Computed values

| Compound | Space group | System | Functional | Remark | Result |
|---|---|---|---|---|---|
| a-InGaZnO$_{4}$ | - | In atom (with a share of the trapped electrons; neighbours O at 2.18, 2.19, 2.22, 2.25 and 2.48 Å; nearest metal In at 2.94 Å; 2.75 Å from the defect) at interstitial H (charge -1; as a hydroxyl; nearest metals Zn at 2.3 Å, Ga at 2.4 Å, Zn at 2.6 Å, Ga at 2.7 Å and Zn at 2.7 Å) | HSE06 on r2SCAN geometries | such values missed their lab check, which had only other elements; a learned potential made the glass; the structure isn't a minimum in HSE06; it may ionize in a larger cell; metals trap two of the electrons, and in HSE06 such forms are almost never as stable as charge +1; includes a lasting rearrangement of the glass | C_Q(¹¹⁵In) 184 MHz; quadrupolar asymmetry 0.62 |
| ordered Hf$_{0.5}$Zr$_{0.5}$O$_{2}$ | Pc, #7 | native oxygen interstitial next to a native oxygen interstitial (O$_{\mathrm{i}}$–O$_{\mathrm{i}}$), polar orthorhombic phase, Hf and Zr in alternate (001) planes, charge -1, spin 1/2, about C1 symmetry, nucleus: O with 1 Zr at 2.06 Å and 2 Hf at 2.07 to 2.18 Å, 2.55 Å from the atom with the most spin | hybrid DFT (HSE06) | this charge is never the stable one | N$_{p}$↑ − N$_{p}$↓ in the atom's PAW sphere 0.022 electrons |
| cyclo[CH(SiCl$_{2}$)CHCHCHCH]* decomposition to (Cp)* and SiCl$_{2}$* over Si-terminated TiSi(210) (indexed with b < c < a) | - | - | RPBE//rev-vdW-DF2 | not checked against measurements | reaction energy E$_{rxn}$, non-interacting separate adsorbates -0.28 eV |
| Al-for-Hf substitution in the TaN(001)/a-HfO$_{2}$/TaN(001) stack | - | 2.4 Å from the electrode's outer plane at interface 1, at a site bonded to 1 N + 6 O, 8.0×10¹³ per cm² | hybrid DFT (HSE06) | one site in one model; includes another atom's leaving its site; includes a wider rearrangement of the stack; only its sign was checked against measurements | electron Schottky barrier shift (positive if the effective work function rises) -0.10 eV |
| the gas-phase dissociation HfCl3(OSiH3) → HfCl3 + SiH3O | - | - | ωB97M-V//ωB97X-D3(BJ) | not checked against measurements | bond dissociation energy at 0 K 6.08 eV |
| the aqueous reaction HCl + Si(OH)2(GeH3)2 → SiCl(OH)2(GeH3) + GeH4 | - | undissociated molecules at 1 mol/L in pure water, no explicit solvent | ωB97M-V/C-PCM//B3LYP-D4 | checked against only a few measurements | Δ$_{r}$G(25 °C) -102.8 kJ/mol |
| Ta$_{2}$O$_{5}$ (amorphous) | - | reaction Ta-O + H2O → Ta-OH + H-O of one molecule with one Ta-O bond, at one 2.05 Å bond picked as typical, with the attacked Ta bonded to 6 O, and the leaving O to 3 Ta at angles of 108° and 124° to the bond | transition-state theory on r2SCAN+rVV10 | not checked against measurements; a learned potential made the glass; other bonds change too; rough, as the saddle's unstable mode wasn't resolved; the attacked bond doesn't fully break; a higher saddle may lie on the way; no tunnelling or back reaction | lg A at 25 °C (prefactor A in s⁻¹, incl. ZPVE contribution) 13.6; lg A at 400 °C (prefactor A in s⁻¹, incl. ZPVE contribution) 13.2; lg A at 900 °C (prefactor A in s⁻¹, incl. ZPVE contribution) 13.0 |
| amorphous indium gallium zinc oxide with an atomic ratio of In:Ga:Zn = 2:1:2 | - | O atom (bonded to 3 In; 3.70 Å from the defect) at an O vacancy holding one H (charge +1; as H on metal; the missing O was bonded to 1 In and 2 Ga; nearest metals Ga at 2.1 Å, Ga at 2.4 Å, In at 2.7 Å, Zn at 3.2 Å and Zn at 3.2 Å) | DFT (r2SCAN) | such values missed their lab check; a learned potential made the glass | oxygen-17 quadrupolar coupling C_Q 3.90 MHz; quadrupolar asymmetry 0.35 |
| amorphous indium gallium zinc oxide with an atomic ratio of In:Ga:Zn = 4:1:1 | - | O atom (bonded to 2 In and 1 Zn; 2.40 Å from the defect) at interstitial H (charge -1; as H on metal; nearest metals In at 1.9 Å, In at 2.2 Å, In at 2.5 Å, In at 2.6 Å and Zn at 3.2 Å) | LAK on r2SCAN geometries | such values missed their lab check; a learned potential made the glass; usually not the lowest form at this charge; includes a lasting rearrangement of the glass | oxygen-17 quadrupolar coupling C_Q 3.57 MHz |
| bare (111)-oriented copper surface | - | O atom (bonded to H and C) of intact adsorbed CF3COOH, coverage 1.14 per nm² | r2SCAN ΔSCF on r2SCAN+rVV10 geometries | its lab check passed, but had no case like this | Fermi-referenced O 1s XPS binding energy calibrated to a single measured peak 533.68 eV |
| the reaction Ru(hfac)2(CO)2* + O* → Ru(CF3C(O)CC(CF3)O)(hfac)(CO)2* + OH* on Ru(0001) | - | hfac: hexafluoroacetylacetonate | optB88-vdW//rev-vdW-DF2 | the same calculation in rev-vdW-DF2 missed its lab check | E$_{TS}$ − E$_{IS}$, with the reactants adsorbed separately as the initial state 2.45 eV |
| initially bare Si0.5Ge0.5(100), with buckled dimers (p(2×2)), after adsorbing 1.6 F per nm² | - | reaction F(g) → F(surface), 1.23 nm² cell | RPBE//r2SCAN+rVV10 | r2SCAN+rVV10 missed its lab check on metals; one random arrangement of the alloy | average reaction energy from zero to this coverage -5.09 eV |
| Au | Fm$\bar{3}$m, #225 | in shear on (001) along [110], other stresses relaxed | DFT (PBEsol) | past the first instability in r2SCAN | true shear stress at a shear strain of 10.5% 2.43 GPa; true shear stress at a shear strain of 12.2% 2.56 GPa; true shear stress at a shear strain of 14% 2.63 GPa; true shear stress at a shear strain of 15.3% 2.64 GPa; true shear stress at a shear strain of 17.5% 2.60 GPa; true shear stress at a shear strain of 21% 2.48 GPa |
| single Ir adatom on uncoated GaN(10$\bar{1}$0) | - | - | transition-state theory on PBEsol with r2SCAN+rVV10's prefactor | the same calculation in r2SCAN+rVV10 missed its lab check on barriers; assumes that the spin changes freely along the path | hopping rate per path in the easiest direction at 25 °C 0.024 s⁻¹; hopping rate per path in the easiest direction at 100 °C 18 s⁻¹; hopping rate per path in the easiest direction at 250 °C 32000 s⁻¹; hopping rate per path in the easiest direction at 400 °C 2.1e+06 s⁻¹ |
| Si(100)-(2×1) surface with every surface dimer terminated by one F per atom | - | etch step (*Ge)SiF3 + *Ge-F → *Ge + *Ge + SiF4(g) (SiF4 leaving, with a neighbour's F; once the site has reacted with 2 F2; Ge in place of two of the site's Si neighbours), 1.18 nm² cell | HSE06-D3(BJ)//r2SCAN+rVV10 with a ωB97M-V cluster correction | r2SCAN+rVV10 missed its lab check on barriers | activation energy E$_{a}$ 0.65 eV; transition-state energy relative to the adsorbed products 0.94 eV |
| P-doped Σ3 (112)[1$\bar{1}$0] symmetric tilt grain boundary of fcc Ir | - | one solute atom per 0.72 nm² | DFT (r2SCAN) | only its sign was checked against measurements | ΔW$_{sep}$ per solute atom (Rice-Wang), solute at the most stable site of either fracture surface, negative for embrittlement -2.58 eV; change in work of separation per area, solute in the most favourable surface site on either side of the fracture -0.57 J/m² |